Ti3HfN4 (R-3m), +1% uniaxial strain along [0001] / DFT-PBEsol / volume: 9.9 Å³/atom
SnBiSbTe4, sheet / revTPSS (remark: doubtful) / electron affinity: 4.42 eV
NiPd2PtSi2 (P-4m2), -0.75% biaxial strain in the (100) plane / PET-OMat-S (machine-learned potential) / volume: 14.9 Å³/atom
Nb2LiKO6 (C2) / DFT (r2SCAN) / lattice constant a: 5.261 Å / lattice constant b: 9.623 Å / lattice constant c: 5.479 Å / density: 3.926 g/cm³ / mean distance to the nearest neighbour: 2.025 Å / β of the conventional cell: 91.04 °
VOF3 (P21/c) / HSEsol / calculated band gap: 5.18 eV
NbBiPb2O6 (P4/mmm) / MS2 (remark: doubtful: it includes the strain energy of another functional's geometry) / formation energy: -1.48 eV/atom
MoPdS4 (Imma) / DFT-PBEsol / calculated band gap: 0.00 eV
Ti3HfO8 (Pm) / DFT-PBEsol (remark: doubtful) / hole mass (harmonic mean over directions): 4.870 m_e